## FeRhSb₆ (C2/m, no. 12)
DFT (r2SCAN) results
shear modulus G: 56 GPa
Young modulus: 139 GPa

## Cu₂BeGeS₄ (I4̄, no. 82)
r2SCAN+rVV10 results
shear modulus G: 45 GPa
Young modulus: 117 GPa

## Ba₈HfZr₇O₂₄ (I4/mmm, no. 139)
DFT (r2SCAN) results
shear modulus G: 102 GPa
Young modulus: 253 GPa

## Hf₂TiO₆ (Pbcn, no. 60)
r2SCAN+rVV10 results
shear modulus G: 63 GPa
Young modulus: 164 GPa

## ErAlF₆ (Fm3̄m, no. 225)
r2SCAN+rVV10 results
shear modulus G: 48 GPa
Young modulus: 125 GPa

## CuMg₈Al₁₅O₃₂ (R3̄m, no. 166)
DFT (r2SCAN) results
shear modulus G: 104 GPa
Young modulus: 266 GPa

## Ca2TmCu6Ge6 (Fmmm)
DFT (r2SCAN) results
shear modulus G: 50 GPa
Young modulus: 128 GPa

## Ga₂Ti₂O₇ (P2₁/c, no. 14)
DFT (r2SCAN) results
shear modulus G: 30 GPa
Young modulus: 80 GPa

## Sr2Au3Cd5 (Ibam)
DFT (r2SCAN) results
shear modulus G: 7 GPa
Young modulus: 21 GPa

## Zr₂TcAl₃ (P6₃/mmc, no. 194)
DFT (r2SCAN) results
shear modulus G: 89 GPa
Young modulus: 221 GPa

## Ag2BeSiS4 (Pc)
r2SCAN+rVV10 results
shear modulus G: 24 GPa
Young modulus: 65 GPa

## ZrRu₂ (P6₃/mmc, no. 194)
DFT (r2SCAN) results
shear modulus G: 67 GPa
Young modulus: 185 GPa